Computed values

MgYPt2 (space group Fm-3m), neutral Pt vacancy, 32-atom cell by r2SCAN+D3(BJ)+SOC -> DOS near E_F (about ±0.4 eV) 0.441 states/eV per atom
L12 PtNi3 (space group Pm-3m), Na substituting for Ni, 1 in 24 by BEEF-vdW -> DOS near E_F (about ±0.4 eV) 1.411 states/eV per atom, degree of spin polarisation around E_F -56.51 %, M_tot per cell 18.2 μB, largest atomic spin magnetic moment 0.805 μB
Co2Ga2Ge (space group P-3m1), Sn_Ga center, substitution level 1/12 by r²SCAN -> DOS near E_F (about ±0.4 eV) 0.589 states/eV per atom
B20 nickel monosilicide (space group P2_13), substitutional vanadium on the Ni site, substitution level 1/16 by r2SCAN+rVV10 -> DOS near E_F (about ±0.4 eV) 0.283 states/eV per atom
SrHgPb (space group Cmc2_1), La_Sr center, substitution level 1/8 by SevenNet-l3i5 (machine-learned potential) -> ΔE_sub -0.19 eV
CaY2Ru (space group P4/mmm), (110) surface, 12.0 Å film by r²SCAN (remark: doubtful) -> DOS near E_F (about ±0.2 eV) 0.885 states/eV per atom
Ti6GaC (space group R-3), (11-20) facet, 7.7 Å thick layer by HISS -> theoretical electronic band gap 0.00 eV
Rh4Co4Hg4AlGa3 (space group P-43m) by GGA-PBEsol -> formation energy -0.06 eV per atom
Cs2BiF6 (space group Fm-3m), (111) facet, 5.4 Å thick layer by r²SCAN -> average distance from each atom to its closest neighbor 2.356 angstrom, slab thickness between the outermost nuclei 2.483 angstrom, minimum atomic pair distance r_min 2.135 angstrom
Mn4CuS8 (space group F-43m) by r²SCAN (remark: not the ground state) -> volume per atom 17.9 Å³/atom
AuCu2Zn (space group I-4m2), (100) facet, 9.4 Å thick layer by OFR2 (remark: doubtful) -> DOS near E_F (about ±0.2 eV) 0.262 states/eV per atom
LaO2 (space group Immm) by HSE12+SOC -> theoretical E_g^dir 4.989 eV
CaRuGa2 (space group Pnma), (100) facet, 3.7 Å thick layer by r²SCAN -> theoretical electronic band gap 0.00 eV
HfPd2Sn, (110)-oriented film, thickness ≈ 9 Å, Mg substituted for the outermost Hf by HSEsol -> work function φ 4.46 eV
ordered Sc0.5Al0.5N (space group P3m1), Ge_Al center (site 1 of 2), substitution level 1/8 by r²SCAN -> ΔE_sub 4.31 eV
VIn2AlO6 (space group R3), neutral vanadium on the In site (site 2 of 2), supercell size: 40 atoms by PBEsol+U -> M_tot per cell 10 μB, largest atomic spin magnetic moment 1.893 μB
Ni2Ge3O8 (space group C2/m), (110) surface, 9.8 Å film by HSE03 -> E_vac − E_VBM 7.57 eV
Ni2VP3 (space group Pmc2_1), (110) facet, 9.0 Å thick layer by r²SCAN -> DOS near E_F (about ±0.2 eV) 0.494 states/eV per atom
plumbic oxide (space group Pnma) by DFT-LDA (remark: doubtful: it includes the strain energy of another functional's geometry) -> formation energy -1.23 eV per atom; vs experiment: PbO2 (tetragonal, P42/mnm): formation enthalpy = -277.4 kJ/mol (298 K)
SrPdIn (space group P-62m), (10-10) facet, 6.5 Å thick layer by r²SCAN -> surface energy σ 0.76 J/m²
Ag2CuAlSe4 (space group I-4), In_Cu center, substitution level 1/4 by SevenNet-0 (machine-learned potential) -> ΔE_sub -1.62 eV
Mo15Co (space group Pm-3m), Va_Mo (q = 0) center (site 2 of 4), in the molybdenum-rich limit, using a cell of 32 atoms by r²SCAN -> defect formation enthalpy ΔH_f 3.19 eV
ordered Hf0.2Ti0.8Te2 (space group P-3m1), Va_Ti (q = 0) center (site 1 of 2), relative to the pure elements, supercell of 45 atoms by r2SCAN+D3(BJ) -> defect formation enthalpy ΔH_f 4.29 eV
ordered Hf0.5Zr0.5S1.5Se0.5 (space group C2/m), 2D sheet, number of layers: 2 by DFT-LDA -> E_vac − E_VBM 6.24 eV